First-principles data

With DFT (r2SCAN), we obtain for the (C_Si + B_Si) complex in 3C-SiC (in its lowest form at each charge) (remark: not checked against measurements) a relaxation volume ΔV_rel of the 0 charge state of -13.4 Å³, a (dE_f/dε_∥)_min over orientations, (001) biaxial strain, tension positive, q = 0 of 216 meV/%, a biaxial strain coefficient of the defect formation energy ((001) plane, tensile positive), highest value over all orientations, charge state 0 of 275 meV/%, a strain derivative of the defect formation energy for uniaxial stress along [110] (tensile strain positive), charge state 0, minimum over defect orientations of 71 meV/% and a strain derivative of the defect formation energy for uniaxial stress along [110] (tensile strain positive), charge state 0, maximum over defect orientations of 176 meV/%.